| compound | case | functional | remark | Bader atomic charge q(Cl) in the electronic ground state [e] | final-state Bader charge of Cl, including the core-hole charge [e] | increase in the adsorbate's Bader electron population with the core hole (an overestimate of the charge transfer) | initial-state ΔBE(Cl 2p3/2) range across like atoms (max − min) [eV] |
|---|---|---|---|---|---|---|---|
| bare monoclinic HfO2(001) | Cl atom (bonded to Si, and to 2 Hf of the surface; one of 2 alike) of intact adsorbed Si2Cl6, coverage 0.95 per nm² | r²SCAN on r²SCAN+rVV10 geometries | the surface is metastable, as it has a lower form; at best metastable, as a reacted form is lower | -0.71 | -0.04 | 0.20 | 0.28 |